Relaxed structures from a DFT study of In on As's site near the interface of HfO2 on In-terminated InAs(001)

They can include metastable forms and reference structures, such as a clean host or a free molecule. Learned potentials proposed many of the starting structures, and made any amorphous part.

A periodic cell (As39H2Hf42In49O95, charge +3, net moment 1 μB), relaxed in r2SCAN:
227
Lattice="12.2171 0 0 0 12.2171 0 -0.5656 0.4822 28.2393" pbc="T T T"
O 0.807 0.74 0.018
In 11.929 2.728 0.155
In 8.529 6.841 0.385
In 9.281 11.846 0.417
In 2.848 0.179 0.632
In 2.767 6.566 0.762
As 7.136 4.865 1.525
As 10.585 7.991 1.557
As 1.204 4.569 1.679
As 10.339 1.583 1.831
As 7.354 10.767 1.797
As 4.571 1.658 1.921
As 4.535 8.067 1.878
As 1.316 10.733 1.983
In 8.582 3.204 2.939
In 12.154 6.466 2.957
In 2.936 3.243 3.232
In 5.857 6.3 3.327
In 9.025 9.307 3.262
In 5.978 0.098 3.427
In 11.992 0.123 3.35
In 2.9 9.339 3.479
As 1.364 1.713 4.789
As 4.34 4.782 4.848
As 7.494 7.779 4.814
As 7.468 1.748 4.881
In 10.347 4.493 4.851
As 1.293 7.708 4.858
As 10.448 10.848 4.869
As 4.438 10.855 4.986
In 12.019 9.329 6.338
In 2.861 0.189 6.434
In 8.975 0.17 6.402
In 5.863 3.239 6.354
In 2.845 6.253 6.423
In 5.981 9.309 6.468
In 0.073 3.096 6.616
In 8.804 6.486 6.659
As 4.36 1.741 7.932
As 10.532 1.67 7.924
As 7.391 4.727 7.939
As 4.396 7.785 7.915
As 1.369 10.795 7.885
As 10.568 7.829 7.973
As 7.499 10.848 7.976
As 1.363 4.815 8.06
In 9.019 3.246 9.42
In -0.156 12.274 9.443
In 5.87 12.373 9.421
In 5.868 6.307 9.525
In 2.894 9.298 9.491
In 2.892 3.23 9.557
In 12.015 6.324 9.614
In 8.997 9.303 9.564
As 7.451 1.71 10.826
As 1.282 1.668 10.931
As 10.412 4.8 11.017
As 10.66 10.712 11.032
As 4.431 10.814 10.983
As 4.326 4.84 11.068
As 7.42 7.785 11.058
As 1.355 7.858 11.098
In 8.917 12.25 12.228
In 11.933 3.186 12.432
In 6.013 3.303 12.364
In 2.836 12.349 12.412
In 5.967 9.367 12.647
In 2.791 6.34 12.713
In 8.911 6.283 12.661
In -0.003 9.364 12.844
As 4.509 1.669 13.686
As 10.211 1.687 13.74
As 1.257 4.573 14.047
As 7.755 10.767 13.985
As 7.346 4.698 14.165
As 10.586 7.648 14.193
As 4.301 7.969 14.196
As 1.512 11.087 14.275
In 6.023 12.344 15.126
In 11.787 0.436 15.342
In 3.12 3.164 15.268
In 8.521 2.718 15.523
In 11.531 5.529 15.528
In 5.6 6.114 15.513
In 9.47 9.34 15.856
In 3.234 9.735 15.967
O 11.079 10.785 16.044
O 10.074 4.131 16.131
O 3.917 4.928 16.069
O 5.151 10.811 16.221
O 6.695 1.706 16.435
O 2.754 1.701 16.627
O -0.131 2.015 16.778
H 8.116 9.334 16.918
O 9.442 1.682 17.184
O 1.568 9.255 17.312
O 8.43 6.549 17.647
O 10.858 8.371 17.55
O 11.788 5.373 17.689
O 5.616 6.351 17.656
Hf -0.244 10.137 17.747
Hf 10.713 3.224 17.833
O 4.132 9.053 17.819
Hf 1.463 1.701 18.025
Hf 3.868 5.309 18.083
Hf 5.686 10.367 18.176
Hf 5.838 1.829 18.269
O 4.697 3.378 18.302
O 0.786 11.947 18.274
Hf 10.232 6.714 18.499
O 7.532 11.401 18.528
O 4.912 12.295 18.486
O 2.28 3.925 18.556
O 10.116 10.895 18.616
O 2.288 6.547 18.7
Hf 9.079 0.498 18.803
Hf 7.078 6.814 18.999
O 6.907 8.886 19.009
O 9.744 4.603 19.149
Hf 2.579 8.678 19.09
O 0.111 3.092 19.201
O 7.555 2.038 19.259
Hf 0.768 5.17 19.44
O 10.027 2.131 19.643
O 2.588 1.285 19.686
O 0.463 9.622 19.677
Hf 8.636 9.964 19.722
O 2.897 10.6 19.747
O 9.023 7.777 19.862
O 11.754 6.876 19.963
O 4.358 5.127 20.064
O 7.226 5.077 20.081
Hf 3.468 3.232 20.233
O 4.327 7.914 20.192
O 5.333 10.46 20.238
Hf 8.465 3.507 20.318
O 5.045 1.91 20.415
Hf 1.228 11.514 20.4
Hf 4.238 12.134 20.446
O 11.72 12.524 20.558
O 8.982 11.853 20.757
O 2.136 4.926 21.001
Hf 11.54 2.379 21.094
O 1.833 7.862 21.125
O 10.219 9.542 21.238
Hf -0.064 8.418 21.261
O -0.296 4.548 21.38
Hf 3.453 6.52 21.434
O 6.867 7.308 21.463
Hf 5.602 8.911 21.492
O 7.667 9.764 21.692
O 1.234 2.535 21.814
O 2.654 12.169 21.832
O 5.81 12.361 21.881
O 9.724 3.234 21.989
O 6.974 3.293 22.027
O 8.865 5.855 22.046
Hf 8.867 7.957 22.003
Hf 10.57 11.515 22.071
O 0.408 10.468 22.164
O 3.733 2.926 22.278
Hf 6.884 5.315 22.307
O 4.986 5.628 22.541
Hf 5.512 1.978 22.575
O 10.847 7.448 22.641
O 11.201 1.166 22.703
Hf 10.56 5.111 22.79
O 4.208 8.083 22.788
Hf 1.407 4.478 22.883
Hf 7.162 11.408 23.104
Hf 2.324 1.462 23.198
O 5.583 10.127 23.221
O 2.729 5.88 23.354
O 9.039 12.265 23.424
O 0.08 5.664 23.823
Hf 9.843 1.967 23.942
O 8.597 8.06 23.97
O 10.848 10.621 24.035
O 4.08 1.076 24.108
O 6.683 1.057 24.077
O 11.11 3.529 24.114
O 1.016 0.442 24.336
O 1.888 3.163 24.315
O 6.849 5.357 24.342
Hf 0.745 10.606 24.331
Hf 4.526 6.157 24.459
Hf 4.27 9.283 24.547
O 9.827 5.747 24.673
O 0.392 8.603 24.683
O 2.753 10.612 24.728
Hf 10.59 7.847 24.786
O 8.391 3.031 24.871
O 7.756 10.538 24.925
O 5.758 7.84 25.062
O 3.202 7.676 25.293
O 10.614 0.967 25.517
O 4.145 4.581 25.532
Hf 9.599 11.21 25.605
Hf 11.577 4.84 25.696
Hf 7.484 8.602 25.697
Hf 8.237 4.898 25.839
Hf 7.027 1.83 25.901
O 9.702 9.149 26.028
O 5.077 10.509 26.029
Hf 3.942 12.303 25.98
Hf 1.343 7.399 26.077
O 1.361 5.371 26.169
O 11.52 6.849 26.244
Hf 0.312 1.006 26.253
Hf 2.48 3.684 26.271
O 0.234 11.125 26.299
O 2.407 1.419 26.536
O 0.265 3.142 26.544
O 8.185 0.469 26.639
O 8.093 6.772 26.596
O 5.244 1.443 26.716
O 6.928 3.651 26.932
O 10.034 4.338 26.962
H 2.896 6.651 27.444
O 10.088 11.171 27.644
O 1.023 8.464 27.747
O 6.912 8.919 27.654
O 3.55 11.525 27.856
O 3.215 3.968 28.045
In -0.372 10.065 28.108
In 5.204 3.517 28.175
In 5.181 10.125 28.176

A periodic cell (As39H2Hf42In49O95, charge +4), relaxed in r2SCAN:
227
Lattice="12.2171 0 0 0 12.2171 0 -0.5656 0.4822 28.2393" pbc="T T T"
O 0.795 0.744 0.026
In 11.932 2.739 0.135
In 8.54 6.833 0.368
In 9.29 11.858 0.411
In 2.847 0.181 0.612
In 2.807 6.533 0.712
As 7.146 4.853 1.525
As 10.579 8.019 1.514
As 1.237 4.565 1.629
As 10.367 1.593 1.831
As 7.355 10.776 1.785
As 4.58 1.642 1.916
As 4.557 8.036 1.855
As 1.29 10.716 1.949
In 8.406 2.991 2.832
In 12.134 6.435 2.833
In 2.95 3.249 3.189
In 9.02 9.309 3.23
In 11.997 0.105 3.345
In 5.871 6.287 3.325
In 5.957 0.069 3.433
In 2.94 9.373 3.396
As 1.4 1.684 4.746
As 4.336 4.776 4.83
As 1.242 7.688 4.836
As 7.476 7.804 4.794
As 10.431 10.849 4.848
As 7.433 1.724 4.909
As 4.427 10.83 4.996
In 11.562 5.78 5.948
In 12.011 9.39 6.344
In 8.966 0.148 6.4
In 2.856 0.172 6.41
In 5.832 3.243 6.36
In 2.895 6.264 6.42
In 5.972 9.296 6.455
In 0.114 2.872 6.647
In 8.644 6.506 6.684
As 4.339 1.728 7.924
As 4.391 7.793 7.936
As 1.37 10.801 7.901
As 10.485 1.637 7.958
As 7.351 4.698 7.974
As 1.319 4.8 8.017
As 10.55 7.812 7.955
As 7.481 10.836 7.973
In 9.005 3.249 9.449
In 5.857 12.369 9.425
In 5.842 6.282 9.537
In 2.885 9.302 9.506
In -0.188 12.255 9.455
In 2.893 3.185 9.589
In 8.946 9.318 9.609
In 12.001 6.326 9.672
As 7.436 1.702 10.829
As 1.249 1.655 10.937
As 10.396 4.793 11.04
As 10.65 10.688 11.045
As 4.42 10.816 10.99
As 4.288 4.837 11.075
As 7.392 7.764 11.069
As 1.353 7.864 11.113
In 8.899 12.236 12.234
In 5.992 3.296 12.366
In 2.823 12.348 12.42
In 11.922 3.178 12.455
In 2.768 6.334 12.742
In 8.891 6.283 12.683
In 5.954 9.369 12.658
In -0.014 9.355 12.876
As 4.499 1.662 13.691
As 10.195 1.674 13.74
As 7.748 10.755 13.992
As 1.248 4.561 14.062
As 7.329 4.688 14.163
As 10.574 7.638 14.205
As 4.29 7.966 14.199
As 1.501 11.088 14.282
In 6.019 12.339 15.126
In 3.122 3.159 15.281
In 11.771 0.433 15.353
In 8.514 2.71 15.528
In 11.521 5.522 15.535
In 5.594 6.114 15.516
In 9.47 9.323 15.884
In 3.229 9.736 15.973
O 11.075 10.775 16.044
O 10.063 4.124 16.132
O 3.909 4.93 16.067
O 5.145 10.806 16.218
O 6.693 1.705 16.429
O 2.757 1.691 16.63
O -0.13 2.016 16.774
H 8.094 9.332 16.915
O 9.446 1.669 17.18
O 1.566 9.251 17.311
O 10.852 8.367 17.55
O 8.428 6.548 17.645
O 11.783 5.366 17.689
O 5.615 6.348 17.653
Hf -0.243 10.135 17.75
Hf 10.71 3.218 17.834
O 4.131 9.048 17.818
Hf 1.461 1.696 18.024
Hf 3.866 5.309 18.084
Hf 5.686 10.363 18.175
Hf 5.835 1.827 18.267
O 4.695 3.377 18.297
O 0.782 11.944 18.27
Hf 10.228 6.707 18.502
O 7.532 11.395 18.527
O 4.912 12.292 18.482
O 2.279 3.922 18.555
O 10.114 10.89 18.616
O 2.285 6.543 18.7
Hf 9.078 0.492 18.803
Hf 7.076 6.81 18.998
O 6.904 8.882 19.012
O 9.742 4.6 19.149
Hf 2.58 8.674 19.09
O 0.111 3.086 19.199
O 7.554 2.035 19.253
Hf 0.769 5.166 19.439
O 10.026 2.127 19.641
O 2.583 1.28 19.687
O 0.463 9.62 19.677
Hf 8.634 9.959 19.722
O 2.895 10.598 19.744
O 9.022 7.772 19.863
O 11.754 6.873 19.961
O 4.358 5.124 20.064
O 7.225 5.073 20.08
Hf 3.469 3.23 20.229
O 4.326 7.908 20.189
O 5.332 10.457 20.234
Hf 8.464 3.501 20.316
O 5.044 1.908 20.409
Hf 1.229 11.514 20.398
Hf 4.238 12.131 20.441
O 11.717 12.52 20.553
O 8.976 11.849 20.761
O 2.136 4.922 21.002
Hf 11.541 2.375 21.09
O 1.833 7.858 21.125
O 10.219 9.538 21.238
Hf -0.064 8.413 21.258
O -0.295 4.545 21.376
Hf 3.453 6.518 21.434
O 6.866 7.303 21.46
Hf 5.602 8.907 21.485
O 7.667 9.757 21.69
O 1.232 2.532 21.817
O 2.656 12.164 21.834
O 5.811 12.359 21.875
O 9.725 3.23 21.988
O 6.975 3.288 22.024
O 8.864 5.851 22.048
Hf 8.867 7.952 22
Hf 10.571 11.511 22.067
O 0.411 10.468 22.162
O 3.732 2.919 22.275
Hf 6.882 5.312 22.298
O 4.984 5.623 22.543
Hf 5.514 1.975 22.568
O 10.845 7.443 22.638
O 11.206 1.161 22.701
Hf 10.563 5.112 22.784
O 4.21 8.083 22.784
Hf 1.408 4.473 22.881
Hf 7.166 11.405 23.089
Hf 2.326 1.459 23.194
O 5.586 10.127 23.214
O 2.731 5.873 23.359
O 9.042 12.263 23.429
O 0.083 5.666 23.821
Hf 9.848 1.968 23.933
O 8.601 8.059 23.971
O 10.853 10.621 24.032
O 4.081 1.075 24.112
O 6.682 1.053 24.072
O 11.117 3.529 24.107
O 1.017 0.444 24.341
O 1.9 3.161 24.316
O 6.848 5.355 24.34
Hf 0.75 10.606 24.319
Hf 4.529 6.155 24.459
Hf 4.274 9.286 24.537
O 9.828 5.743 24.67
O 0.395 8.604 24.672
O 2.76 10.621 24.732
Hf 10.592 7.849 24.78
O 8.395 3.029 24.867
O 7.758 10.536 24.919
O 5.759 7.843 25.059
O 3.204 7.681 25.276
O 10.612 0.969 25.515
O 4.15 4.586 25.552
Hf 9.598 11.213 25.592
Hf 11.579 4.84 25.688
Hf 7.485 8.604 25.687
Hf 8.236 4.9 25.823
Hf 7.031 1.829 25.888
O 9.715 9.154 26.029
O 5.085 10.516 26.022
Hf 3.942 12.3 25.973
Hf 1.349 7.395 26.055
O 1.361 5.368 26.171
O 11.522 6.85 26.237
Hf 0.304 0.996 26.252
Hf 2.474 3.681 26.267
O 0.237 11.118 26.295
O 0.269 3.135 26.532
O 8.179 0.471 26.639
O 2.403 1.406 26.551
O 8.096 6.77 26.588
O 5.238 1.468 26.716
O 6.938 3.651 26.931
O 10.041 4.338 26.963
H 2.947 6.661 27.395
O 10.091 11.185 27.637
O 1.035 8.448 27.734
O 6.914 8.911 27.652
O 3.564 11.524 27.859
In 5.191 3.477 28.117
O 3.207 3.949 28.053
In -0.393 10.025 28.063
In 5.194 10.128 28.162

A periodic cell (As39H2Hf42In49O95, charge +3, net moment 1 μB), relaxed in r2SCAN:
227
Lattice="12.2171 0 0 0 12.2171 0 -0.5656 0.4822 28.2393" pbc="T T T"
O 0.815 0.769 0.031
In 11.978 2.775 0.165
In 8.582 6.874 0.375
In 9.296 11.869 0.421
In 2.856 0.184 0.634
In 2.814 6.55 0.722
As 10.627 8.044 1.507
As 1.247 4.606 1.634
As 7.195 4.884 1.555
As 10.391 1.604 1.84
As 7.364 10.783 1.796
As 4.575 1.655 1.944
As 4.56 8.053 1.866
As 1.322 10.727 1.97
In 8.448 3.012 2.859
In 12.026 6.383 2.935
In 2.916 3.257 3.217
In 9.041 9.303 3.235
In 5.865 6.298 3.343
In 12.013 0.1 3.37
In 5.975 0.082 3.45
In 2.902 9.316 3.452
As 1.369 1.702 4.793
As 4.326 4.781 4.844
As 1.273 7.678 4.803
As 7.495 7.789 4.812
As 7.462 1.739 4.928
As 10.454 10.826 4.867
As 4.429 10.833 4.984
In 10.801 5.019 5.14
In 12.031 9.289 6.319
In 8.982 0.125 6.413
In 2.848 0.161 6.43
In 5.825 3.244 6.366
In 2.81 6.252 6.406
In 5.959 9.289 6.47
In 0.01 2.95 6.659
In 8.682 6.461 6.705
As 4.342 1.715 7.931
As 4.373 7.758 7.916
As 10.547 7.783 7.94
As 1.354 10.767 7.886
As 10.493 1.585 8.002
As 7.328 4.696 7.998
As 1.316 4.773 8.017
As 7.482 10.821 7.979
In 9 3.228 9.445
In 5.858 12.355 9.426
In 2.86 3.204 9.546
In 2.882 9.28 9.49
In -0.17 12.213 9.477
In 5.818 6.286 9.555
In 12.006 6.298 9.602
In 8.979 9.268 9.56
As 7.433 1.686 10.839
As 1.265 1.641 10.934
As 10.404 4.787 11.021
As 4.418 10.796 10.984
As 4.28 4.811 11.08
As 1.339 7.838 11.094
As 7.399 7.763 11.062
As 10.639 10.659 11.052
In 8.904 12.223 12.234
In 11.924 3.168 12.434
In 5.991 3.286 12.367
In 2.829 12.335 12.416
In 2.766 6.326 12.722
In 8.898 6.269 12.663
In 5.957 9.357 12.651
In -0.011 9.335 12.856
As 4.496 1.656 13.696
As 10.202 1.667 13.739
As 7.744 10.75 13.996
As 1.241 4.558 14.053
As 7.334 4.683 14.159
As 10.57 7.633 14.202
As 4.288 7.958 14.194
As 1.504 11.071 14.276
In 6.02 12.34 15.129
In 11.786 0.43 15.346
In 3.112 3.16 15.273
In 8.52 2.708 15.523
In 11.52 5.521 15.531
In 5.596 6.109 15.508
In 9.468 9.333 15.868
In 3.233 9.732 15.969
O 11.075 10.781 16.048
O 10.064 4.124 16.135
O 3.911 4.926 16.066
O 5.147 10.808 16.224
O 6.697 1.703 16.435
O 2.753 1.695 16.631
O -0.132 2.015 16.778
H 8.117 9.336 16.934
O 9.444 1.676 17.186
O 1.567 9.255 17.316
O 8.431 6.552 17.649
O 10.859 8.371 17.554
O 11.785 5.372 17.69
O 5.618 6.35 17.651
Hf 10.711 3.221 17.836
O 4.133 9.053 17.82
Hf -0.244 10.138 17.752
Hf 1.461 1.7 18.027
Hf 3.868 5.312 18.079
Hf 5.686 10.369 18.18
Hf 5.84 1.832 18.27
O 4.697 3.38 18.297
O 0.786 11.948 18.276
Hf 10.233 6.716 18.504
O 7.533 11.401 18.532
O 4.913 12.298 18.486
O 2.28 3.928 18.553
O 10.118 10.898 18.622
O 2.289 6.55 18.7
Hf 9.08 0.499 18.808
Hf 7.077 6.815 18.999
O 6.904 8.887 19.018
Hf 2.581 8.681 19.092
O 0.113 3.093 19.202
O 9.746 4.605 19.151
O 7.557 2.042 19.259
Hf 0.77 5.172 19.439
O 10.028 2.133 19.646
O 2.588 1.289 19.688
O 0.465 9.626 19.681
Hf 8.637 9.965 19.725
O 2.899 10.605 19.748
O 9.025 7.782 19.864
O 11.758 6.88 19.965
O 4.362 5.13 20.058
O 7.229 5.081 20.082
Hf 3.471 3.237 20.229
O 4.333 7.916 20.188
O 5.334 10.467 20.24
Hf 8.467 3.511 20.32
O 5.048 1.915 20.412
Hf 1.231 11.518 20.404
Hf 4.24 12.14 20.447
O 11.723 12.529 20.559
O 8.981 11.857 20.764
O 2.14 4.927 20.997
Hf 11.543 2.385 21.095
O 1.839 7.867 21.123
O 10.224 9.546 21.241
Hf -0.058 8.422 21.265
O -0.291 4.553 21.379
Hf 3.459 6.524 21.428
O 6.873 7.311 21.467
Hf 5.609 8.914 21.487
O 7.672 9.768 21.692
O 1.235 2.539 21.82
O 2.659 12.174 21.836
O 5.814 12.37 21.88
O 9.728 3.242 21.991
O 6.978 3.298 22.029
O 8.873 5.861 22.046
Hf 8.873 7.962 22.005
Hf 10.575 11.521 22.074
O 0.413 10.475 22.166
O 3.735 2.93 22.274
Hf 6.893 5.321 22.312
O 4.992 5.63 22.536
Hf 5.515 1.985 22.575
O 10.852 7.453 22.644
O 11.204 1.172 22.703
Hf 10.568 5.12 22.791
O 4.22 8.087 22.783
Hf 1.415 4.482 22.881
Hf 7.169 11.417 23.098
Hf 2.328 1.468 23.202
O 5.589 10.137 23.214
O 2.733 5.889 23.344
O 9.044 12.275 23.429
O 0.09 5.671 23.823
Hf 9.85 1.978 23.942
O 8.605 8.071 23.973
O 10.856 10.636 24.038
O 4.087 1.089 24.113
O 6.688 1.066 24.076
O 11.117 3.539 24.112
O 1.017 0.458 24.344
O 1.904 3.174 24.316
O 6.861 5.368 24.344
Hf 0.751 10.619 24.336
Hf 4.529 6.174 24.449
Hf 4.277 9.3 24.541
O 9.835 5.756 24.674
O 0.396 8.617 24.679
O 2.763 10.634 24.728
Hf 10.597 7.861 24.789
O 8.398 3.043 24.873
O 7.758 10.55 24.923
O 5.761 7.854 25.061
O 3.201 7.696 25.264
O 10.62 0.98 25.517
O 4.147 4.595 25.513
Hf 9.601 11.227 25.603
Hf 11.588 4.849 25.694
Hf 7.486 8.616 25.693
Hf 8.25 4.91 25.842
Hf 7.032 1.844 25.897
O 9.711 9.167 26.031
O 5.084 10.519 26.029
Hf 3.948 12.312 25.984
Hf 1.355 7.408 26.069
O 1.371 5.38 26.175
O 11.529 6.86 26.242
Hf 0.313 1.016 26.265
Hf 2.495 3.696 26.27
O 0.247 11.134 26.304
O 2.412 1.424 26.545
O 0.279 3.15 26.533
O 8.184 0.486 26.643
O 8.101 6.785 26.593
O 5.249 1.461 26.723
O 6.942 3.661 26.943
O 10.049 4.354 26.967
H 2.948 6.699 27.389
O 10.102 11.212 27.635
O 1.044 8.468 27.737
O 6.924 8.93 27.652
O 3.566 11.535 27.861
O 3.258 3.976 28.036
In -0.378 10.052 28.095
In 5.229 3.492 28.191
In 5.192 10.131 28.177

A periodic cell (As39H2Hf42In49O95, charge +4), relaxed in r2SCAN:
227
Lattice="12.2171 0 0 0 12.2171 0 -0.5656 0.4822 28.2393" pbc="T T T"
O 0.767 0.833 0.059
In 11.867 2.744 0.159
In 8.664 6.946 0.329
In 9.328 11.879 0.406
In 2.996 0.325 0.587
In 2.768 6.576 0.768
As 7.083 5.099 1.433
As 10.67 8.044 1.568
As 1.228 4.544 1.665
As 10.149 1.701 1.833
As 7.379 10.781 1.803
As 4.473 8.155 1.877
As 1.363 10.912 1.936
As 4.804 1.766 1.957
In 7.655 2.685 2.321
In -0.012 6.442 2.928
In 2.987 3.229 3.227
In 9.018 9.293 3.247
In 11.893 0.181 3.288
In 5.761 6.398 3.321
In 2.808 9.395 3.466
In 5.813 12.143 3.457
As 1.346 1.697 4.728
As 4.313 4.821 4.845
As 1.262 7.725 4.849
As 7.482 7.769 4.797
As 10.445 10.84 4.835
As 7.447 1.816 4.893
As 4.364 10.762 5.093
In 9.438 3.575 5.63
In 11.985 9.317 6.344
In 2.794 0.187 6.421
In 5.759 3.256 6.383
In 2.809 6.277 6.419
In 8.944 12.276 6.41
In 5.977 9.235 6.489
In 0.127 3.008 6.614
In 8.759 6.461 6.632
As 10.494 1.644 7.909
As 4.293 1.729 7.936
As 4.37 7.753 7.944
As 10.529 7.796 7.948
As 1.331 10.782 7.889
As 7.348 4.711 7.958
As 1.302 4.826 8.026
As 7.446 10.818 7.999
In 5.825 0.16 9.424
In 2.834 3.249 9.543
In 8.995 3.237 9.456
In 2.87 9.294 9.497
In -0.172 12.23 9.483
In 5.824 6.299 9.58
In 11.978 6.326 9.616
In 8.988 9.269 9.556
As 7.426 1.688 10.829
As 1.249 1.669 10.927
As 10.397 4.796 11.028
As 10.625 10.683 11.044
As 4.406 10.809 10.986
As 4.288 4.811 11.085
As 1.332 7.847 11.096
As 7.405 7.777 11.068
In 8.896 12.233 12.239
In 11.914 3.179 12.447
In 5.999 3.291 12.374
In 2.814 12.351 12.41
In 5.951 9.367 12.65
In 2.765 6.333 12.721
In 8.895 6.28 12.676
In -0.01 9.355 12.856
As 4.498 1.655 13.689
As 10.199 1.671 13.742
As 7.746 10.746 13.994
As 1.252 4.557 14.053
As 7.344 4.683 14.165
As 10.584 7.636 14.201
As 4.286 7.965 14.19
As 1.506 11.083 14.277
In 6.024 12.338 15.122
In 11.786 0.437 15.349
In 3.124 3.159 15.276
In 8.534 2.71 15.532
In 11.536 5.521 15.535
In 5.601 6.114 15.494
In 9.483 9.33 15.87
In 3.242 9.734 15.969
O 10.082 4.124 16.145
O 3.917 4.932 16.06
O 11.087 10.783 16.055
O 5.155 10.805 16.222
O 6.716 1.7 16.424
O 2.789 1.699 16.646
O -0.102 2.019 16.778
H 8.138 9.343 16.943
O 9.475 1.665 17.184
O 1.584 9.257 17.316
O 5.636 6.356 17.637
O 8.459 6.548 17.637
O 10.882 8.368 17.555
O 11.813 5.363 17.697
Hf 10.739 3.216 17.839
O 4.146 9.049 17.823
Hf -0.229 10.135 17.752
Hf 1.485 1.694 18.032
Hf 3.883 5.324 18.069
Hf 5.701 10.366 18.174
Hf 5.859 1.83 18.259
O 4.729 3.392 18.294
O 0.806 11.948 18.285
Hf 10.257 6.708 18.501
O 7.551 11.394 18.532
O 4.929 12.295 18.479
O 2.308 3.934 18.557
O 10.138 10.893 18.63
O 2.307 6.553 18.715
Hf 9.099 0.494 18.804
Hf 7.101 6.809 18.98
O 6.915 8.879 19.02
Hf 2.598 8.683 19.093
O 7.581 2.04 19.241
O 0.141 3.082 19.214
O 9.773 4.601 19.154
Hf 0.794 5.163 19.449
O 10.049 2.126 19.645
O 2.607 1.308 19.704
O 0.488 9.62 19.686
Hf 8.651 9.959 19.721
O 2.913 10.61 19.745
O 9.042 7.773 19.857
O 4.392 5.149 20.048
O 11.777 6.876 19.966
O 7.256 5.077 20.071
Hf 3.525 3.244 20.209
O 4.336 7.926 20.203
O 5.348 10.464 20.234
Hf 8.493 3.499 20.313
O 5.086 1.909 20.393
Hf 1.241 11.511 20.407
Hf 4.255 12.139 20.438
O 11.735 12.524 20.564
O 8.991 11.851 20.77
O 2.175 4.907 21.013
Hf 11.562 2.375 21.105
O 1.854 7.854 21.15
O 10.237 9.536 21.243
Hf -0.041 8.41 21.262
O -0.259 4.556 21.377
Hf 3.482 6.515 21.428
O 6.887 7.3 21.458
Hf 5.633 8.912 21.481
O 7.684 9.757 21.687
O 2.669 12.166 21.836
O 1.221 2.536 21.895
O 5.829 12.359 21.871
O 9.759 3.236 21.99
O 7.008 3.291 22.006
Hf 8.892 7.95 21.994
O 8.895 5.849 22.053
Hf 10.581 11.51 22.074
O 0.419 10.478 22.174
O 3.757 2.9 22.254
Hf 6.906 5.312 22.273
O 5.002 5.578 22.53
Hf 5.546 1.974 22.561
O 10.874 7.446 22.645
O 11.213 1.155 22.711
Hf 10.602 5.116 22.783
O 4.272 8.03 22.804
Hf 1.457 4.467 22.897
Hf 7.183 11.421 23.092
Hf 2.36 1.446 23.204
O 5.596 10.129 23.205
O 2.776 5.868 23.38
O 9.066 12.253 23.443
O 0.13 5.658 23.832
Hf 9.862 1.975 23.944
O 8.619 8.077 23.96
O 4.113 1.053 24.097
O 6.734 1.086 24.051
O 11.144 3.536 24.119
O 10.86 10.601 24.055
O 2.061 3.197 24.349
O 6.847 5.383 24.326
Hf 0.755 10.626 24.323
O 1.043 0.473 24.379
Hf 4.582 6.208 24.428
Hf 4.281 9.292 24.531
O 9.868 5.773 24.66
O 0.422 8.62 24.679
O 2.764 10.61 24.686
O 8.416 3.054 24.846
Hf 10.609 7.887 24.779
O 7.749 10.557 24.922
O 5.775 7.844 25.054
O 3.226 7.689 25.292
O 10.629 0.972 25.525
Hf 9.593 11.222 25.604
Hf 11.604 4.865 25.695
Hf 7.5 8.627 25.674
O 4.216 4.753 25.764
Hf 8.277 4.919 25.78
Hf 7.021 1.844 25.909
O 9.686 9.159 26.036
O 5.065 10.467 26.029
Hf 3.941 12.259 25.96
Hf 1.368 7.417 26.062
O 1.385 5.388 26.215
O 11.54 6.876 26.233
Hf 0.29 0.975 26.308
Hf 2.404 3.638 26.327
O 0.281 11.12 26.32
O 0.304 3.156 26.528
O 8.209 0.492 26.633
O 5.285 1.302 26.616
O 2.395 1.4 26.597
O 8.098 6.781 26.576
O 6.934 3.713 26.873
O 10.056 4.35 26.946
H 3.009 6.616 27.505
O 6.956 8.969 27.634
O 10.129 11.197 27.635
In 5.143 4.472 27.697
O 1.065 8.466 27.737
O 3.582 11.533 27.875
O 3.267 3.766 28.087
In -0.326 10.085 28.136
In 5.21 10.146 28.182
